zincblende GaAs, complex of boron incorporated on the gallium sublattice and oxygen incorporated on the arsenic sublattice, charge 0, spin 1/2, about C3v symmetry, nucleus: As with 1 B at 2.06 Å and 3 Ga at 2.47 to 2.49 Å, 2.06 Å from the atom with the most spin, mean of 3 alike by HSE06 hybrid DFT (remark: this charge is never the stable one) -> eQV_zz/h at the ⁷⁵As nucleus 5.34 MHz, quadrupolar asymmetry parameter η<sub>Q</sub> 0.27, atomic spin population (Voronoi partitioning) 0.001 electrons, site-projected net spin of s character (PAW sphere) -0.002 electrons, p-orbital spin population in the atom's PAW sphere -0.019 electrons, d-projected spin magnetization within the atom's PAW sphere 0.009 electrons